- Co3Ni4Cu3 (P3m1), -1% biaxial strain in the (0001) plane: DFT-PBEsol a 2.442 Å, unit cell dimension c 20.35 Å, calculated density 9.512 g/cm³, mean distance to the closest neighbouring atom 2.430 Å, shortest bond length from Co to its first coordination sphere 2.397 Å, longest Co–X distance (X = first-shell neighbor) 2.530 Å
- ordered W₀.₅Mo₀.₅S₂ (Pm, no. 6), +1.5% biaxial strain in the (001) plane: PBE+D3(BJ) a 5.548 Å, b-axis length 3.203 Å, unit cell dimension c 6.245 Å, calculated density 6.393 g/cm³, mean distance to the closest neighbouring atom 2.411 Å, shortest bond length from Mo to its first coordination sphere 2.412 Å